{"formula": "C15 ZrFe2", "sg": "Fd-3m", "measured": "density 7614 kg/m³, or 7.614 g/cm³ (C15 Laves, polycrystal, X-ray density)", "xc": "PBE", "D_calc [g/cc]": 7.76, "energy relative to the most stable decomposition products [meV/atom]": -105, "E_coh per atom [eV/atom]": 5.64, "density of states at the Fermi level [per eV per atom]": 0.71}
{"formula": "ZrTe3", "sg": "P21/m", "measured": "density 6970 kg/m³, or 6.97 g/cm³", "xc": "r2SCAN+D4", "D_calc [g/cc]": 6.58, "density of states at the Fermi level [per eV per atom]": 0.301}
{"formula": "CaInAl", "sg": "Pnma", "xc": "r2SCAN", "solar absorptance αs (flat surface) [%]": 42, "−Re(ε)/Im(ε) at a wavelength of 300 nm": 1.12, "R at 300 nm [%]": 65, "visible light transmittance of a film 10 nm thick [%]": 15}
{"formula": "Ti2CaSrO6", "sg": "Cmcm, #63", "xc": "HSE06", "calculated VBM–CBM gap [eV]": 3.6}